First-principles data

rock salt Al0.67Sc0.33N with Si on 18.8% of the cation sites and compensating vacancies on 6.25% of the cation sites, stress-free, one quasi-random Al20Sc16Si9N48 cell / DFT-r2SCAN (remark: the same calculation in r2SCAN+rVV10 missed its lab check) / ΔE vs. wurtzite (B4): 203.2 meV per formula unit
the gas-phase reaction HfCl3(OCH2CF3) → HfCl3 + OCH2CF3 / r2SCAN-D4//PBE0-D3(BJ) (remark: not checked against measurements) / BDE at 298 K: 492.0 kJ/mol
amorphous SiO₂ after drying, with 1.4 free OH/nm² and exposed, strained Si centers, B atom (in BF2; bonded to 2 F, and to O of the surface) of reacted BF3 (split into BF2 (on O) and F (on Si)), at a coverage of 0.69/nm² / HSE06 ΔSCF on r2SCAN+rVV10 geometries (remark: its lab check passed, but had no case like this; one small patch, and a learned potential made the glass; the surface is metastable, as it has a lower form; other products may be lower) / B 1s core-electron binding energy (CEBE) from the adsorbate-free substrate's vacuum level on a scale anchored to one measured line: 200.90 eV
Ge dangling bond (backed by three Ge) with added H near the interface of GeO2 on Ge(001) (model 2), 0.0 angstroms inside the germanium from interface 2 / DFT-HSE06 (remark: one site in one model; shallow levels aren't counted; a lower structure may be missing) / charge state stable for all Fermi levels in the Ge band gap: 0.00 e
aluminum-doped Si₃Ge (P-4m2) with [Al_Ge] = 1.5×10²¹ cm⁻³ (12.5% of that sublattice), ordered alloy, neutral dopants in a periodic supercell, undoped r2SCAN lattice parameters, without SOC / LAK on r2SCAN geometries (remark: the same calculation in HSE06 missed its lab check) / calculated doping-induced band gap change between the host-like band edges: -0.055 eV
rutile SnO₂, Ga(Sn) defect, charge 0, spin 1/2, about C2v symmetry, nucleus: Sn with 6 O at 2.05 to 2.09 Å, 4.75 Å from the atom with the most spin / DD-PBE0 on HSE06 geometries (remark: the isotropic part lacks core polarization) / Fermi contact term of the ¹¹⁹Sn hyperfine interaction: 11.5 MHz / axial hyperfine parameter b(¹¹⁹Sn) in A∥ = a + 2b: 0.45 MHz
CH₃/Ru(101̄5) / RPBE//rev-vdW-DF2 (remark: the same calculation in rev-vdW-DF2 missed its lab check) / energy of adsorption (negative = exothermic): -2.11 eV / ΔE_form (ref. CH₄(g) and H₂(g)): 0.26 eV
acetone adsorbed on fluorinated α-Al2O3(0001), with 15.3 bridging F per nm², non-dissociative adsorption, θ = 0.73 nm⁻² / r2SCAN+rVV10 / surface distortion energy: 0.02 eV / E(adsorbate in adsorbed geometry) − E(relaxed free adsorbate): 0.00 eV / interaction energy (E_int) of the distorted fragments, adsorbate and surface: -0.36 eV / nonlocal dispersion component of E_ads: -0.22 eV